Simulation summary

[DFT-PBEsol] tetragonal CrAg7 (space group I4/mmm) (remark: not the ground state): formation enthalpy = 0.17 eV atom⁻¹
[LAK] tetragonal HfZr2NbO8 (space group I4/mmm) (remark: doubtful: it includes the strain energy of another functional's geometry): formation enthalpy = -3.44 eV atom⁻¹
[vdW-DF3-opt1] MgTiBr6 (space group R-3): formation enthalpy = -1.55 eV atom⁻¹
[DFT-r2SCAN] tetragonal UNiSb2 (space group P4/nmm) (remark: not the ground state; doubtful): formation enthalpy = -0.52 eV atom⁻¹
[DFT-HSE06] Ti2Nb3CrN6 (space group P3m1) (remark: doubtful: it includes the strain energy of another functional's geometry): formation enthalpy = -1.23 eV atom⁻¹
[DFT-HSE06] rhombohedral IrInF6 (space group R-3m): formation enthalpy = -1.91 eV atom⁻¹
[DFT-PBEsol] RhSn (space group C2/m): formation enthalpy = -0.44 eV atom⁻¹
[SevenNet-l3i5 (machine-learned potential)] Sc4InSeS2 (space group P2/m): formation enthalpy = -1.42 eV atom⁻¹
[DFT-PBEsol] monoclinic In4SiO8 (space group C2/m): formation enthalpy = -1.76 eV atom⁻¹
[PET-OMat-S (machine-learned potential)] orthorhombic Ru2AgCu3 (space group Amm2): formation enthalpy = 0.44 eV atom⁻¹
[MACE-MPA-0 (machine-learned potential)] orthorhombic NbPdSi (space group Imma): formation enthalpy = -0.51 eV atom⁻¹
[DFT-PBEsol] rhombohedral SrAg3 (space group R-3m): formation enthalpy = -0.16 eV atom⁻¹
[vdW-DF-cx] tetragonal BaMgAg2Al (space group I-4m2) (remark: doubtful: it includes the strain energy of another functional's geometry): formation enthalpy = -0.25 eV atom⁻¹
[GAM] tetragonal Zr3TiPt4Pd8 (space group I4/mmm): formation enthalpy = -0.71 eV atom⁻¹
[MACE-MPA-0 (machine-learned potential)] hexagonal Zr4SnC2Se (space group P-6m2): formation enthalpy = -1.01 eV atom⁻¹
[DFT-HSE06] CaZnAs (space group C2/m): formation enthalpy = -0.85 eV atom⁻¹
[r2SCAN+rVV10] monoclinic C12Br8N4S2 (space group C2/m): formation enthalpy = 0.34 eV atom⁻¹
[DFT-PBEsol] Ag2InF5 (space group Cmcm): formation enthalpy = -1.69 eV atom⁻¹
[MS1] SrMgSn2O6 (space group R3): formation enthalpy = -2.23 eV atom⁻¹
[DFT-PBEsol] rhombohedral MgBe2Zn2S5 (space group R3m): formation enthalpy = -0.98 eV atom⁻¹
[DFT (LDA)] rhombohedral Zn2Ga3AlO8 (space group R-3m) (remark: doubtful: it includes the strain energy of another functional's geometry): formation enthalpy = -2.32 eV atom⁻¹
[GAM] tetragonal MgPd5Cd2 (space group I4/mmm) (remark: doubtful: it relaxed to a cell whose proportions differ from the given one's by over 8%): formation enthalpy = -0.45 eV atom⁻¹
[MACE-MPA-0 (machine-learned potential)] tetragonal RuIn2 (space group P4/mmm): formation enthalpy = -0.09 eV atom⁻¹
[rev-vdW-DF2] trigonal ReWSe4 (space group P-3m1): formation enthalpy = -0.31 eV atom⁻¹
[DFT-r2SCAN] monoclinic Ni3Au2CuSn2 (space group Pm): formation enthalpy = 0.03 eV atom⁻¹
[DFT-PBEsol] Pt2SeO (space group P4/mmm): formation enthalpy = 0.37 eV atom⁻¹
[MS-B86bl] orthorhombic IrSi (space group Pmmn): formation enthalpy = -0.53 eV atom⁻¹ [experiment: IrSi (Pnma): formation enthalpy = -128 kJ/mol (298 K)]
[DFT-PBEsol] TaMoMn (space group Imma): formation enthalpy = -0.06 eV atom⁻¹
[DFT (LDA)] tetragonal Co4Cu (space group I4/m) (remark: doubtful: it includes the strain energy of another functional's geometry): formation enthalpy = 0.12 eV atom⁻¹
[DFT-r2SCAN] tetragonal Ba2Pt4Sn3Bi (space group P-4m2): formation enthalpy = -0.81 eV atom⁻¹
[RPA@r2SCAN] cubic CaAu4Sn (space group F-43m): formation enthalpy = -0.39 eV atom⁻¹
[SevenNet-l3i5 (machine-learned potential)] tetragonal AuInSn4 (space group I-4m2): formation enthalpy = 0.01 eV atom⁻¹